{"formula": "B₂CoIr₅Sc₂", "sg": "P4/mbm, tetragonal", "xc": "DFT-r2SCAN", "magnitude of the Co spin magnetic moment with spin-orbit coupling [Bohr magnetons]": 2.31, "net spin moment μS from a spin-orbit calculation [μB per formula unit]": 0.01}
{"formula": "IrRuScTa", "sg": "F4̄3m, cubic", "xc": "DFT-r2SCAN", "magnitude of the Ru spin magnetic moment with spin-orbit coupling [Bohr magnetons]": 0.46, "magnitude of the Ir spin magnetic moment with spin-orbit coupling [Bohr magnetons]": 0.22, "net spin moment μS from a spin-orbit calculation [μB per formula unit]": 0.55}
{"formula": "Ir₁₂Mn₃V", "sg": "P4/mmm, tetragonal", "xc": "DFT-r2SCAN", "magnitude of the V spin magnetic moment with spin-orbit coupling [Bohr magnetons]": 0.18, "magnitude of the Mn spin magnetic moment with spin-orbit coupling [Bohr magnetons]": 3.45, "net spin moment μS from a spin-orbit calculation [μB per formula unit]": 2.83}
{"formula": "In₃MoPt₁₂", "sg": "P4/mmm, tetragonal", "xc": "DFT-r2SCAN", "magnitude of the Mo spin magnetic moment with spin-orbit coupling [Bohr magnetons]": 0.58, "net spin moment μS from a spin-orbit calculation [μB per formula unit]": 0.59}
{"formula": "Ni₄PtSc", "sg": "F4̄3m, cubic", "xc": "DFT-r2SCAN", "magnitude of the Ni spin magnetic moment with spin-orbit coupling [Bohr magnetons]": 0.49, "magnitude of the Pt spin magnetic moment with spin-orbit coupling [Bohr magnetons]": 0.15, "net spin moment μS from a spin-orbit calculation [μB per formula unit]": 1.71}
{"formula": "Cs₃F₇Np", "sg": "Cm, monoclinic", "xc": "r2SCAN+U", "magnitude of the Np spin magnetic moment with spin-orbit coupling [Bohr magnetons]": 2.48, "net spin moment μS from a spin-orbit calculation [μB per formula unit]": 2.87}
{"formula": "NaSe₂Yb", "sg": "R3̄m, rhombohedral", "xc": "DFT-r2SCAN", "magnitude of the Yb spin magnetic moment with spin-orbit coupling [Bohr magnetons]": 0.59}
{"formula": "IrTi₆Zn", "sg": "Pm3̄, cubic", "xc": "DFT-r2SCAN", "magnitude of the Ti spin magnetic moment with spin-orbit coupling [Bohr magnetons]": 0.44, "net spin moment μS from a spin-orbit calculation [μB per formula unit]": 3.60}
{"formula": "CoHf₄Ni₃", "sg": "Pmm2, orthorhombic", "xc": "DFT-r2SCAN", "magnitude of the Co spin magnetic moment with spin-orbit coupling [Bohr magnetons]": 0.71}
{"formula": "PaOICl", "sg": "R3m", "xc": "r2SCAN+rVV10", "magnitude of the Pa spin magnetic moment with spin-orbit coupling [Bohr magnetons]": 0.59, "net spin moment μS from a spin-orbit calculation [μB per formula unit]": 0.93}
{"formula": "Au₃CrPd₆", "sg": "P2₁/m, monoclinic", "xc": "DFT-r2SCAN", "magnitude of the Cr spin magnetic moment with spin-orbit coupling [Bohr magnetons]": 3.30}
{"formula": "Br₆CeKPb", "sg": "P3̄1c, trigonal", "xc": "r2SCAN+U", "magnitude of the Ce spin magnetic moment with spin-orbit coupling [Bohr magnetons]": 1.00, "net spin moment μS from a spin-orbit calculation [μB per formula unit]": 0.99}